We ran r2SCAN meta-GGA on Al1 B12 Co2 V4 (Immm) and found that its D_calc is 5.37 g/cm³, its formation energy with respect to competing phases is 25 meV atom⁻¹, its atomisation energy per atom is 6.14 eV atom⁻¹ and its electronic density of states at the Fermi level N(EF) is 0.27 per eV per atom. We ran r2SCAN meta-GGA on ZrAu (P4/nmm) (no spin) and found that its D_calc is 12.01 g/cm³, its atomisation energy per atom is 5.16 eV atom⁻¹ and its electronic density of states at the Fermi level N(EF) is 0.517 per eV per atom. When CuSiO3 (Pnma) is calculated with r2SCAN meta-GGA, the D_calc is 4.51 g/cm³, the formation energy with respect to competing phases is 109 meV atom⁻¹ and the atomisation energy per atom is 5.43 eV atom⁻¹. When C2 Co2 La1 Y1 (P42/mcm) is calculated with r2SCAN meta-GGA, the D_calc is 6.23 g/cm³, the formation energy with respect to competing phases is 36 meV atom⁻¹, the atomisation energy per atom is 5.72 eV atom⁻¹ and the electronic density of states at the Fermi level N(EF) is 0.34 per eV per atom.